First-principles data

ZnGa₂S₄ in P4̄2m, no. 111, Zn vacancy; r2SCAN with HSE06 band edges (remark: further charges may be stable); emission linewidth at 300 K for electron capture by the -1 charge state: 0.45 eV
pseudocubic Si₃P₄ in P4̄3m, no. 215, Ge replacing P, in the growth that favours it most; r2SCAN with HSE06 band edges; formation energy for EF in the middle of the band gap: 1.03 eV
MgO, B–Al defect pair (B(Mg)–Al(Mg)); HSE06 (remark: Al_Mg–B_Mg(-1) has rearranged away from the named sites; Al_Mg–B_Mg can rearrange into a lower defect; some electrons of B_Mg(-2) may be the host's own); binding energy (Al(Mg)[+1] + B(Mg)[-2] → (Al(Mg)-B(Mg))[-1], > 0 is attractive): 1.47 eV
SrCuO2(O2) in P-1, (100) surface, ending in O over O, O and Sr, from the bulk band edges; r2SCAN; EA: 4.5 eV